Computed values

Q: What does HSE06 on r2SCAN geometries give for an O atom (neighbours Ga at 1.83 Å (which has 4 O), Zn at 1.88 Å (2 O), In at 2.14 Å (5 O); 2.95 Å from the defect) at an O vacancy holding one H (charge 0; as H on metal; the missing O was bonded to 2 In, 1 Ga and 1 Zn; nearest metals Zn at 1.7 Å, Ga at 1.9 Å, In at 2.3 Å, In at 2.6 Å and In at 3.9 Å) in low-density non-crystalline InGaZnO4 (mass density 5.24 g/cm³) (remark: not checked against measurements; a learned potential made the glass; this form is never the stable one in HSE06)?
A: The isotropic ¹⁷O hyperfine coupling is -9.6 MHz, the principal ¹⁷O hyperfine value (smallest in size) is -3.9 MHz, the principal ¹⁷O hyperfine value (middle in size) is -4.1 MHz and the principal ¹⁷O hyperfine value (largest in size) is -20.9 MHz.